Computed values

r2SCAN run on orthorhombic La-Y-Sc compound LaYSc2 (Amm2) finished: per-atom electron population of the occupied Sc(3d) states = 1.7, centroid of the occupied Sc 3d PDOS (EF = 0) = -0.74 eV
r2SCAN run on FePd15Cu4 (P4/mmm) finished: per-atom electron population of the occupied Fe(3d) states = 6.3, centroid of the occupied Fe 3d PDOS (EF = 0) = -4.10 eV, per-atom electron population of the occupied Pd(4d) states = 9.3, centroid of the occupied Pd 4d PDOS (EF = 0) = -2.73 eV, per-atom electron population of the occupied Cu(3d) states = 9.8, centroid of the occupied Cu 3d PDOS (EF = 0) = -2.09 eV
r2SCAN run on monoclinic ZrAgTeO6 (C2/c) finished: per-atom electron population of the occupied Te(5p) states = 1.2, barycentre of the filled part of the Te 5p band referenced to the valence band edge Ev = -5.76 eV, per-atom electron population of the occupied O(2p) states = 5.0, barycentre of the filled part of the O 2p band referenced to the valence band edge Ev = -2.82 eV
r2SCAN run on Ag2Zn3Al (C2/m) finished: per-atom electron population of the occupied Ag(4d) states = 9.8, centroid of the occupied Ag 4d PDOS (EF = 0) = -5.33 eV, per-atom electron population of the occupied Zn(3d) states = 10, centroid of the occupied Zn 3d PDOS (EF = 0) = -7.73 eV, per-atom electron population of the occupied Al(3p) states = 2.7, centroid of the occupied Al 3p PDOS (EF = 0) = -4.10 eV
r2SCAN run on orthorhombic titanium niobium vanadium boride (Ti2NbV2B6) (Cmmm) finished: per-atom electron population of the occupied B(2p) states = 2.6, centroid of the occupied B 2p PDOS (EF = 0) = -4.45 eV
r2SCAN run on hexagonal Mg-Cu compound MgCu5 (P-62m) finished: per-atom electron population of the occupied Cu(3d) states = 9.8, centroid of the occupied Cu 3d PDOS (EF = 0) = -3.09 eV
r2SCAN run on monoclinic MgCr2O7 (magnesium dichromate) (P21) finished: per-atom electron population of the occupied Cr(3d) states = 3.9, barycentre of the filled part of the Cr 3d band referenced to the valence band edge Ev = -3.75 eV, per-atom electron population of the occupied O(2p) states = 4.7, barycentre of the filled part of the O 2p band referenced to the valence band edge Ev = -2.24 eV
r2SCAN run on orthorhombic lead ytterbium copper selenide (PbYbCuSe3) (Pnma) finished: per-atom electron population of the occupied Pb(6s) states = 1.9, centroid of the occupied Pb 6s PDOS (EF = 0) = -7.52 eV, per-atom electron population of the occupied Pb(6p) states = 1.4, per-atom electron population of the occupied Yb(5d) states = 2.0, per-atom electron population of the occupied Yb(4f) states = 13.4, centroid of the occupied Yb 4f PDOS (EF = 0) = -1.20 eV
r2SCAN run on LaRhPtGe2 (P4/nmm) finished: per-atom electron population of the occupied Pt(5d) states = 8.9, centroid of the occupied Pt 5d PDOS (EF = 0) = -4.11 eV, per-atom electron population of the occupied Ge(4s) states = 1.4, centroid of the occupied Ge 4s PDOS (EF = 0) = -9.17 eV, per-atom electron population of the occupied Ge(4p) states = 2.7, centroid of the occupied Ge 4p PDOS (EF = 0) = -3.69 eV
r2SCAN run on rhombohedral Y-Pd-In compound Y3Pd8In (R3m) finished: per-atom electron population of the occupied In(5p) states = 2.0, centroid of the occupied In 5p PDOS (EF = 0) = -3.26 eV
r2SCAN run on rhombohedral Ta-Mn compound Ta6Mn7 (R-3m) finished: per-atom electron population of the occupied Ta(5d) states = 4.1, centroid of the occupied Ta 5d PDOS (EF = 0) = -2.14 eV, per-atom electron population of the occupied Mn(3d) states = 5.7, centroid of the occupied Mn 3d PDOS (EF = 0) = -2.51 eV
r2SCAN run on orthorhombic CdB5O7F3 (Cmc21) finished: per-atom electron population of the occupied F(2p) states = 5.6, barycentre of the filled part of the F 2p band referenced to the valence band edge Ev = -3.58 eV